MS-PBEl gives Pb2SiC3 (space group P3m1, no. 156) a formation energy of 1.22 eV per atom.
PET-OMat-S+D3(BJ) (machine-learned potential) gives Li2ZnScInSe4S (space group Cm, no. 8) a formation energy of -1.08 eV per atom.
vdW-DF predicts that Ga5Al3P8 (space group R3m, no. 160) (remark: doubtful: it includes the strain energy of another functional's geometry) has a formation energy of -0.55 eV per atom.
r²SCAN gives PbFI (space group P4/nmm, no. 129) a formation energy of -1.75 eV per atom.
r²SCAN gives Ta3NbW2Mo2 (space group I4mm, no. 107) a formation energy of -0.13 eV per atom.
rSCAN gives Ba2AsCl (space group R-3m) a formation energy of -1.98 eV per atom.
HSE06 gives SrZnCl4 (space group I41/a) a formation energy of -1.99 eV per atom.
HSE06 predicts that Ni2SnO4 (space group Fd-3m, no. 227) (remark: not the ground state) has a formation energy of -1.52 eV per atom.
r²SCAN gives Cu2ZnPbSe4 (space group I-4) a formation energy of -0.41 eV per atom.
PBEsol gives LuCdPO (space group R-3m, no. 166) a formation energy of -1.69 eV per atom.
SevenNet-l3i5+D3(BJ) (machine-learned potential) gives Cd6S2Te3Se (space group P1, no. 1) a formation energy of -0.49 eV per atom.
rMS-RPBEl gives SrInGaSe4 (space group I222, no. 23) a formation energy of -0.98 eV per atom.
HSE06 predicts that NbNi2Mg (space group P4/mmm, no. 123) (remark: doubtful: it includes the strain energy of another functional's geometry) has a formation energy of -0.12 eV per atom.
MS-PBEl gives Ca2ZrPbO6 (space group R3) a formation energy of -2.47 eV per atom.
r²SCAN gives CaYCuAl (space group F-43m, no. 216) a formation energy of -0.20 eV per atom.
optB88-vdW predicts that Ti6AgSn2 (space group P-62m, no. 189) (remark: doubtful: it includes the strain energy of another functional's geometry) has a formation energy of -0.02 eV per atom.
r²SCAN+rVV10 gives Zn7S2Se3Te2 (space group R3m) a formation energy of -0.75 eV per atom.
PET-OMAD-S+D3(BJ) (machine-learned potential) gives ZnInGaSe2STe (space group P1, no. 1) a formation energy of -0.52 eV per atom.
r²SCAN gives YNiB2 (space group Amm2, no. 38) a formation energy of -0.40 eV per atom.
PBEsol predicts that NbAgCoNi3 (space group R3m, no. 160) has a formation energy of -0.13 eV per atom.
PBEsol gives Cs2MgPbS4 (space group I-42m, no. 121) a formation energy of -0.91 eV per atom.
LDA gives Hf2Zr2CN3 (space group Cmmm, no. 65) (remark: doubtful: it includes the strain energy of another functional's geometry) a formation energy of -1.90 eV per atom.
HSE06 gives AgCu5 (space group R32, no. 155) (remark: doubtful: it includes the strain energy of another functional's geometry) a formation energy of 0.07 eV per atom.
MS-B86bl gives CaPbHf2O6 (space group Imm2) a formation energy of -2.84 eV per atom.